Calculated properties

With HSE06 on r2SCAN+rVV10 geometries, we obtain for La substituting for Ba at the 180° domain wall on (100) in tetragonal BaTiO3 (epitaxially strained to SrTiO3 (a and b fixed), charge state q = +1, defect at fractional coordinates (0, 0, 0) of the non-polar parent cell, one defect per 65 Å² of wall) (remark: not checked against measurements; the defect partly reverses its neighbours; uncorrected for its images' field, which can attract the wall) a binding energy to the wall (positive if they attract) of 0.001 eV and a size of its energy difference between the two domains of 0.000 eV. With r2SCAN+rVV10, we obtain for a Si monomer on bare TiN(100) (remark: this method missed its lab check on barriers) a hopping diffusion barrier in the easiest direction of 1.030 eV. Calculations on TS3 (Si–N bond cleavage by H3PO4, Si nitride model cluster Si(NH2)2F-NHSiH3, aqueous phase) (6 further explicit waters, etchant at 1 mol/L, associative path; at this point: Si-O forms) with ωB97M-V/SMD//B3LYP-D4 yield a Si-N Wiberg bond order (bond to the leaving group) of 0.80, an intrinsic atomic orbital charge on the central Si of 1.83 e, an intrinsic atomic orbital charge on the leaving N of -1.19 e and a Si-O Wiberg bond order (forming bond) of 0.05. With DFT-HSE06, we obtain for interstitial Si in β-silicon nitride in P63/m (charge +3, spin 1/2, about Cs symmetry, nucleus: N with 3 Si at 1.74 to 1.76 Å, 1.74 Å from the atom with the most spin) a net p spin on the atom (in its PAW sphere) of 0.103 electrons. With optB88-vdW//r2SCAN+rVV10, we obtain for the reaction [CH2S]H* + RuO4 → [CH2S]ORuO2(OH)* at a full inhibitor layer of methanethiol (bound by MeSH → CH3S* + ½ H2; 6.1 per nm²) on bare Cu(111) (1.48 nm² cell) (remark: not checked against measurements; the adsorbed precursor is ionized, so this holds only at about one per cell) an activation barrier (from the adsorbed state) of 1.09 eV. With a mean-field microkinetic model on rev-vdW-DF2 (worse than guessing on published processes), we obtain for thermal ALD of Mo on Mo(110) from MoI4, then HI, then H2 (doses: 10 Pa for 2 s then 100 Pa for 10 s then 100 Pa for 10 s, with 5 s purges) (remark: this model missed its lab check; by-products leave only because the model's crowding weakens their binding; unlimited, CVD-like growth from an endless supply of gas) a net Mo growth per cycle (300 °C) of 2.1 atoms/nm². Calculations on an isolated system of one neutral copper atom and one neutral iridium atom (spin treatment: unrestricted, state: lowest found) with scalar-relativistic r2SCAN yield an expectation value of S² (1.4 Å apart) of 0.00, an expectation value of S² (1.5 Å apart) of 0.00, an expectation value of S² (1.6 Å apart) of 2.02, an expectation value of S² (1.8 Å apart) of 2.02, an expectation value of S² (2 Å apart) of 2.02 and an expectation value of S² (2.2 Å apart) of 2.02. Calculations on one Ar atom in Si2N2O (amorphous) (passing through one cell's bottleneck, a ring of 5 Si, 4 N and 1 O, centre 2.05 Å from the closest atom of the undisturbed matrix, closest approach of Ar to Si 2.43 Å) with r2SCAN+rVV10 (remark: not checked against measurements; a learned potential made the glass) yield a barrier to permeation (highest point of the easiest path through the glass, relative to the free gas) of 4.83 eV, a barrier to diffusion (highest point of the easiest path through the glass, relative to the lowest site) of 4.34 eV and a zero-point correction to the barrier to permeation of 0.04 eV.